## the reaction cyclo[CCCH2CH2CCHCH2CH]* → cyclo[CCCH2CH2CCCH2CH]* + H* on Ru(0001)
harmonic transition-state theory on RPBE//rev-vdW-DF2 results
log10(kf/s⁻¹) at 200 °C: 10.8
log10(kf/s⁻¹) at 300 °C: 11.2
log10(kf/s⁻¹) at 400 °C: 11.5
common logarithm of the rate constant of the back reaction in s⁻¹ per site, at 300 °C and unit coverages: 7.4

## the reaction CO* → C* + O* on Mo(110)
harmonic transition-state theory on r²SCAN+rVV10//rev-vdW-DF2 results
remark: the same calculation in rev-vdW-DF2 missed its lab check on barriers
log10(kf/s⁻¹) at 200 °C: 3.1
log10(kf/s⁻¹) at 300 °C: 4.7
log10(kf/s⁻¹) at 400 °C: 5.8
common logarithm of the rate constant of the back reaction in s⁻¹ per site, at 300 °C and unit coverages: -11.0
log10 of the reaction probability per incident gas molecule at 300 °C: 0.0